DFT results

LDA run on Rb2Ra2O3 (C2/m) finished: calculated band gap = 0.5 eV